Calculated properties

crystal	system	functional	remark	hafnium-177 hyperfine interaction tensor eigenvalue closest to zero [MHz]	principal component of A(¹⁷⁷Hf) with the second-largest magnitude [MHz]	¹⁷⁷Hf A-tensor eigenvalue of largest magnitude [MHz]
baddeleyite-type HfO2	C–Li defect pair (C_O–Li_i), charge 0, spin 1/2, on the O site with 4 Hf at a mean 2.20 Å, about C1 symmetry, nucleus: Hf with 6 O at 2.03 to 2.25 Å and 1 C at 2.31 Å, 2.31 Å from the atom with the most spin	DFT-HSE06	the isotropic part lacks core polarization	108	110	162